Compound	Space group	System	Method	Remark	Result	measured
MnNiSn(112̄0) slab	#194	4.3 Å thick film	PET-OMat-S (machine-learned potential)	-	surface energy 1.03 J/m2	-
Ca8AuBi5	I-4	neutral Bi vacancy (site 1 of 2), 28-atom cell	DFT (r2SCAN)	-	largest spin moment on one atom 0.107 μB	-
Sr₂Pt₂Al₃(100) slab	#12	14.6 Å thick film	PET-OMat-S (machine-learned potential)	-	surface energy 0.88 J/m2	-
VW₂B₂	#127	Ga atom occupying a B lattice site (Ga_B), 1 out of 12	MACE-MPA-0 (machine-learned potential)	-	substitution energy 2.75 eV	-
Fr₄IrO₄	#12	neutral vacant O site (Va_O), 36-atom supercell, referenced to the pure elements	DFT (r2SCAN)	not the ground state	formation energy 3.84 eV	-
CsAgCl2	-	(001) film, about 11 Å thick	DFT-PBEsol	-	electron affinity 2.74 eV	-
Ru₃RhAl₄	#123	Zn atom occupying an Al lattice site (Zn_Al) (next to 4 Rh and 4 Ru), 1 out of 16	HISS	-	density of states within about 0.4 eV of the Fermi level 0.432 states/eV per atom	-
CsCl-type CaHg	Pm-3m	(110) surface, 7.9 Å film	DFT-PBEsol	-	surface energy 0.70 J/m2	-
HfTi2Ga2	P4/mbm	(100) surface, 14.4 Å film	DFT-PBEsol	-	surface energy 2.25 J/m2	-
IrWO₅	#6	P atom occupying an O lattice site (P_O) (next to 1 Ir and 1 W), 1 out of 20	DFT (r2SCAN)	-	density of states within about 0.4 eV of the Fermi level 0.282 states/eV per atom	-
TaRh₃	-	(0001) thin film, thickness ~11 Å, Ni replacing the outermost Rh atoms	DFT (r2SCAN)	-	density of states within about 0.2 eV of the Fermi level 0.835 states/eV per atom	-
Ta₂Ti₃NbW₈Cr₂	#6	-	PET-OMat-S (machine-learned potential)	-	volume 16.0 Å³/atom	-
ordered AlAs₀.₄Sb₀.₆(010) slab	#8	8.4 Å thick film	HSE12s	doubtful: it includes the strain energy of another functional's geometry	surface energy 0.67 J/m2	-
RbAuO	#139	-	DFT (r2SCAN)	-	elastic constant C44 7.43 GPa; Poisson's ratio (Hill average) 0.315; longitudinal speed of sound in a polycrystal 2.639 km/s; transverse speed of sound in a polycrystal 1.371 km/s; elastic Debye temperature 158.1 K	-
ordered Hg₀.₅Zn₀.₅Se	#8	-	DFT-PBEsol	-	lowest optical phonon at the zone centre (negative if imaginary) 21.94 cm⁻¹	-
Al₃GaPAs₂Sb	#1	-	DFT (r2SCAN)	-	hole mass (harmonic mean over directions) 0.243 m_e; energy of mixing from Ga4PAs2Sb and Al4PAs2Sb in the I-4 structure 2.681 meV/atom	-
Ni₂AgIn	#187	-	r2SCAN+SOC	-	density of states within about 0.4 eV of the Fermi level 0.907 states/eV per atom	-
Zn₂CdBeS₂Te₂	#6	-	PBE0	doubtful: it includes the strain energy of another functional's geometry	energy of mixing from Cd3BeS2Te2 and Zn3BeS2Te2 in the Pm structure -2.028 meV/atom	-
CrBO4	I-4	-	hybrid DFT (HSE06)	-	formation energy -1.88 eV/atom	-
AgGa₂Al₅	#12	-	MS0	-	density of states within about 0.4 eV of the Fermi level 0.349 states/eV per atom	-
strontium monofluorophosphate(001) slab	#14	3.4 Å thick film	DFT (r2SCAN)	-	surface energy 0.37 J/m2	-
lithia(001) slab	#136	4.6 Å thick film	hybrid DFT (HSE06)	-	calculated smallest direct gap 4.092 eV	-
chalcopyrite CuInS2	I-42d	Tl substituting for In, 25% Tl	hybrid DFT (HSE06)	-	calculated widest gap near the Fermi level 0.918 eV; calculated gap between filled and empty levels 0.918 eV	undoped CuInS2 (chalcopyrite, I-42d): band gap 1.53 eV (300 K)
Co3IrAl3Ga	Pmmm	-	DFT (r2SCAN)	-	volume 12.0 Å³/atom	-